First-principles data

Calculations on Pb2SnSSe2 (P-3m1, trigonal) (-2% biaxial strain in the (10-10) plane) with PET-MAD-S 1.6 (machine-learned potential) (remark: without LO-TO splitting) yield a top zone-centre optical mode of 200 cm-1.
Calculations on EuTi2Ir2 (I4/mmm, tetragonal) with HSE12s yield a N(E) within ~0.2 eV of E_F of 0.612 states/eV per atom, a spin polarization near E_F of 41.67 % and a maximum spin magnetic moment on a single atom of 7.008 μ_B.
With SG4, we obtain for CuPN2 (I-42d, tetragonal) (+2.25% uniaxial strain along [110]) an atomic volume of 9.5 Å^3/atom.
Calculations on ordered Zr0.5Ti0.5Ni3 (Cmmm, orthorhombic) with DFT-PBEsol yield a calculated bandgap of 0.00 eV.
Calculations on half-Heusler TiPtGe (F-43m) (+1.6% biaxial strain in the (001) plane) with DFT-HSE06 yield a calculated bandgap of 1.51 eV.
Calculations on LaAu2ZnSi2 (P-3m1, trigonal) with DFT-PBEsol yield an enthalpy of formation of -0.50 eV per atom.
With DFT-HSE06, we obtain for LaAgPt2Al2 (Cccm, orthorhombic) (remark: doubtful: the cell and its end members may not have kept one structure) a mixing energy relative to LaAg3Al2 and LaPt3Al2 in the P6/mmm structure of 27.74 meV per atom.
Calculations on ScCdGa (P-6m2, hexagonal) with DFT-PBEsol yield a bulk modulus B of 83 GPa.